Computed values

formula  symmetry  functional  reflectance (λ = 450 nm) [%]  reflectance (λ = 550 nm) [%]  reflectance (λ = 633 nm) [%]  reflectance (λ = 650 nm) [%]
cubic WFe2Be  No. 225  r2SCAN  51  54  55  55